formula; symmetry; case; functional; remark; result
adsorbed BHF on Mo(321); -; -; rev-vdW-DF2; this method missed its lab check; energy of formation from BH3(g), HF(g) and H2(g) -3.18 eV
gas-phase reaction ZnMe(CF3) → Zn(CF3) + Me; -; -; a collision-limit estimate on r²SCAN-D4//PBE0-D3(BJ); not checked against measurements; "log10 of an upper bound on the high-pressure rate constant in s⁻¹ at 200 °C -13.9; log10 of an upper bound on the high-pressure rate constant in s⁻¹ at 300 °C -8.3; log10 of an upper bound on the high-pressure rate constant in s⁻¹ at 400 °C -4.4"
reaction SiH2Cl2* → SiH2Cl* + Cl* on Co/Si-terminated CoSi(100) precovered with 8.5 Cl per nm²; -; 1.17 nm² cell; optB88-vdW//rev-vdW-DF2; "the same calculation in rev-vdW-DF2 missed its lab check on clean surfaces' barriers; the surface itself rearranges; it may split as it lands; the layer rearranges into a higher form than its reference, and a lower one may exist"; barrier height from the adsorbed reactant to the transition state 3.32 eV
unsupported orthorhombic GeO2(100) film (α-PbO2 type, Pbcn, 8 cation layers); -; indexed on a 4.3 × 5.3 × 4.8 Å cell, bare; r²SCAN+rVV10; not checked against measurements; "mean cation–anion bond length in cation layer 1 (numbered from the surface, average of the two faces) 1.836 Å; mean cation–anion bond length in cation layer 2 (numbered from the surface, average of the two faces) 1.885 Å; mean cation–anion bond length in cation layer 3 (numbered from the surface, average of the two faces) 1.891 Å; mean cation–anion bond length in cation layer 4 (numbered from the surface, average of the two faces) 1.890 Å"
wurtzite CoO(0001) with 5.7 bridging OH per nm² (a model of cobalt's native oxide); -; inhibitor layer of butanethiol (bound by BuSH + OH* → C4H9S* + H2O), 1.40 nm² cell; HSE06-D3(BJ)//r²SCAN+rVV10; r2SCAN+rVV10 missed its lab check on layers' densities and losses; "ΔE per molecule added, θ = 0 → 0.7 nm⁻² -0.94 eV; ΔE per molecule added, θ = 0.7 → 1.4 nm⁻² -0.99 eV; ΔE per molecule added, θ = 1.4 → 2.1 nm⁻² -0.98 eV; ΔE per molecule added, θ = 2.1 → 2.8 nm⁻² -0.97 eV; ΔE per molecule added, θ = 2.8 → 3.6 nm⁻² -0.26 eV; ΔE per molecule added, θ = 3.6 → 4.3 nm⁻² -1.02 eV"
an isolated pair of neutral Ta and Re atoms; -; lowest electronic state found, classical scattering by the repulsive part of the potential, by centre-of-mass energy; scalar-relativistic PBE0; not checked against measurements; "momentum transfer cross-section σmt at a collision energy of 100 eV 4.92 Å²; momentum transfer cross-section σmt at a collision energy of 300 eV 3.43 Å²; momentum transfer cross-section σmt at a collision energy of 1000 eV 2.11 Å²; momentum transfer cross-section σmt at a collision energy of 3000 eV 1.26 Å²"
EI fragmentation pathway AuH + e⁻ → Au⁺ + H + 2e⁻ (gas phase); -; -; ωB97M-V//ωB97X-D3(BJ); "not checked against measurements; unsure, as CCSD(T) disagrees"; thermochemical reaction threshold ΔE(0 K) 11.86 eV
MoI3 adsorbed on the Si-terminated Mo5Si3(110) surface; -; -; rev-vdW-DF2; -; "change in zero-point vibrational energy (ZPVE) upon adsorption 0.03 eV; net QTAIM charge on the adsorbate -0.56 e; ΔΦ upon adsorption (1 adsorbate per 1.01 nm²) 0.30 eV; highest harmonic wavenumber of the adsorbate 220 cm-1"
hydroxylated anatase TiO2(001) surface bearing 4.7 terminal OH/nm², after 1.6 OH/nm² were substituted by Br; -; reaction OH(surface) + 1/2 Br2(g) → Br(surface) + 1/2 O2(g) + 1/2 H2(g), 1.28 nm² cell; rev-vdW-DF2//r²SCAN+rVV10; "not checked against measurements; a rebuilt layer, which a real surface needn't reach"; average reaction energy from zero to this coverage 1.89 eV
a free-standing (001) film of 6 cation layers cut from non-polar orthorhombic (Pbcn) ZrO2; -; indexed on a 5.0 × 5.6 × 5.2 Å cell, with 1 H2O taken up on each face per 28 Å² cell; one-shot HSE06 on r²SCAN+rVV10 orbitals and geometries; "not checked against measurements; the Pbcn crystal isn't quite a minimum; it may have no barrier to the lower form; only metastable"; relative energy (references: bulk monoclinic P21/c and free H2O, 0 K) 344.8 meV per cation
La-doped t-ZrO2 (P42/nmc, 6.25% cation substitution, 1.56% of O sites vacant for charge compensation, dopants filling successive cation planes normal to the polar-phase c axis); -; stress-free, Zr30La2O63 cell; DFT-LDA; not checked against measurements; "shortest axis of the pseudocubic unit cell 5.068 Å; intermediate-length cell edge in the pseudocubic setting 5.078 Å; long-axis lattice parameter of the pseudocubic cell 5.111 Å"
bare non-crystalline InGaZnO4; -; "Cl atom (in BCl2; bonded to B) of reacted BCl3 (split into BCl2 (on O and Zn) and Cl (on Ga)), coverage 0.86 per nm²"; r²SCAN ΔSCF on r²SCAN+rVV10 geometries; "its lab check passed, but had no case like this; one small patch, and a learned potential made the glass; other products may be lower"; Cl 2p3/2 binding energy (referenced to the vacuum level of the adsorbate-free surface, calibrated to one measured line) 205.91 eV
W (tungsten); Im-3m, no. 229; freestanding [111]-oriented nanowire, 0.61 nm in diameter,, 5 atoms per repeat; PBEsol on rescaled r²SCAN geometries; -; N(EF) 0.990 states/(eV atom)
adsorbed CH3CH(CH3)NC(CH3)O on Co(0001); -; -; RPBE//rev-vdW-DF2; the same calculation in rev-vdW-DF2 missed its lab check; formation energy with CH4(g), H2O(g), NH3(g) and H2(g) as reference species 5.66 eV
CCHCH(O)CC* fragmentation step giving CCCHO* + CHC* on an Ru(10-15) slab; -; -; harmonic transition-state theory on RPBE//rev-vdW-DF2; -; "log10 of the forward rate constant in s⁻¹ at 200 °C 6.0; log10 of the forward rate constant in s⁻¹ at 300 °C 7.5; log10 of the forward rate constant in s⁻¹ at 400 °C 8.5; log₁₀(k_−1/s⁻¹), reverse step, per site with θ = 1 for each reacting adsorbate, T = 300 °C -3.6"
diffusion of the Al self-interstitial along the coincidence interface of NiAl(110) with Ru(0001); -; matched at 8:15 surface cells, rotated by 30°, Ru strained by -0.2% and -2.2%; r²SCAN; "this method missed its lab check; an idealized interface; the defect's lowest form includes an antisite, and might come apart; may depend on the cell's width"; "migration energy barrier in the [001] direction 0.75 eV; migration energy barrier in the [1-10] direction 0.73 eV; minimum migration barrier over directions, relative to the bulk value 0.35 eV; migration barrier in the easiest direction minus the bulk's, plus the segregation energy -2.73 eV"